Compound; Space group; Case; Functional; Remark; Result
RhRu₅(112̄0) slab; P6̄m2; thickness t = 4.0 Å; HSE06; -; work function 4.31 eV
brannerite-type Ti₂UO₆(010) slab; -; thickness t = 7.5 Å; EV93; -; net magnetic moment 0.22 μB/atom
Sn₂Zn₂Cu₄SeS₇; Cc; dopants far apart; HSE06; -; "calculated widest gap near the Fermi level 1.237 eV; calculated gap between filled and empty levels 1.237 eV; interaction energy of the pair (negative for attraction) -0.016 eV"
Ta₂BaNaO₆; Cmmm; neutral Na antisite on the Ta site, relative to the pure elements, supercell of 30 atoms; HSE06; doubtful: it includes the strain energy of another functional's geometry; formation energy 4.42 eV
Th2Pd2In; P4/mbm; (100) surface, 3.9 Å film; PET-MAD-S 1.6 (machine-learned potential); -; surface energy 1.49 J/m2
tetradymite-type Sb₂SeTe₂; -; substitutional Ti on the Sb site, substitution level 1/14; r2SCAN+D3(BJ); doubtful: the moment doesn't fit the electron count, so bands are partly filled on this k-mesh; "net spin moment of the cell 0.750 μB; largest spin moment on one atom 0.689 μB"
ScNaP₂S₆; Fdd2; substitutional Zr on the Sc site, substitution level 1/4; RS-DDH; -; "calculated widest gap near the Fermi level 2.203 eV; calculated gap between filled and empty levels 1.955 eV; net spin moment of the cell 1 μB; largest spin moment on one atom 0.536 μB"
PtIrCaSi₂; P4/nmm; -; MVS; -; calculated band gap 0.00 eV